First-principles data

O on N's site next to a vacancy of Si in beta-Si3N4 (space group P63/m) (charge -3, on the N site with 3 Si at 1.73 Å) was studied in r2SCAN meta-GGA (remark: such values missed their lab check), where its initial-state shift in N 1s core-electron binding energy (ΔCEBE) from its perfect-crystal value, for a single atom 3.5 Å from the defect center equals -1.20 eV.